ScGaN2 in No. 156, -2% biaxial strain in the (11-20) plane; PBE; lowest Γ-point phonon frequency excluding acoustic modes (imaginary reported as negative): 145.2 1/cm; mean clamped-ion dielectric constant: 6.604; static refractive index n(0) averaged over directions: 2.570